Formula & Symmetry & Case & Functional & Remark & Result \\
\hline
MnCr2Se4 & P-1 & -3% biaxial strain in the (001) plane & HISS & doubtful & volume 19.9 Å3/atom \\
Cu₅SnSi & #123 & - & SevenNet-0 (machine-learned potential) & - & wavenumber of the lowest-lying optical phonon at the Brillouin zone centre (negative if imaginary) 60.90 cm^-1 \\